First-principles data

crystal  symmetry  system  theory  remark  result
ZrAu3  Pmmn  with the a axis shorter than b  DFT (r2SCAN)  not checked against measurements  ballistic conductance per area (across the (001) plane) 0.403 ×10¹⁵ S/m²; ballistic conductance per area (across the (100) plane) 0.477 ×10¹⁵ S/m²; ballistic conductance per area (across the (010) plane) 0.706 ×10¹⁵ S/m²; ballistic conductance per area (across the (110) plane) 0.549 ×10¹⁵ S/m²; ballistic conductance per area (across the (101) plane) 0.472 ×10¹⁵ S/m²; ballistic conductance per area (across the (011) plane) 0.558 ×10¹⁵ S/m²
orthorhombic PtScP  Pnma, orthorhombic  geometry optimized at the r²SCAN level, axis convention b < a < c  DFT (PBEsol)  -  ballistic conductance per area (across the (111) plane) 0.0536 ×10¹⁵ S/m²
cubic Ni$_2$Y  Fd$\bar{3}$m, cubic  at the r2SCAN equilibrium geometry  r²SCAN + SOC  -  ballistic conductance per area (across the (001) plane) 0.313 ×10¹⁵ S/m²; ballistic conductance per area (across the (110) plane) 0.328 ×10¹⁵ S/m²; ballistic conductance per area (across the (111) plane) 0.337 ×10¹⁵ S/m²
LaOsSi3  I4mm  r2SCAN structure  r²SCAN + SOC  -  ballistic conductance per area (across the (001) plane) 0.510 ×10¹⁵ S/m²; ballistic conductance per area (across the (100) plane) 0.357 ×10¹⁵ S/m²; ballistic conductance per area (across the (110) plane) 0.344 ×10¹⁵ S/m²; ballistic conductance per area (across the (101) plane) 0.391 ×10¹⁵ S/m²; ballistic conductance per area (across the (111) plane) 0.366 ×10¹⁵ S/m²